First-principles data

* orthorhombic CaB$_{2}$O$_{4}$ (calcium metaborate) in No. 44, spin-paired calculation: DFT-r2SCAN formation energy from the elements -2.89 eV per atom [measured: CaB2O4 (Pbcn): formation enthalpy -2031 kJ/mol (298 K)]
* orthorhombic CaIrSn$_{2}$ in No. 63: DFT-PBE formation energy from the elements -0.56 eV per atom
* beta-NaFeO2-type LGSe, gap: HSE06, wavelength: 589, thickness: 500: r2SCAN+rVV10 with independent particles and HSE06's gap, at long wavelengths index of refraction n(λ → ∞) at the independent-particle level 2.32, independent-particle birefringence Δn in the long-wavelength limit 0.020
* orthorhombic Rb$_{2}$LiVS$_{4}$ in No. 70: DD-r2SCANH with spin-orbit coupling offset of the lowest direct gap above the band gap computed with DD-r²SCANH 0.00 eV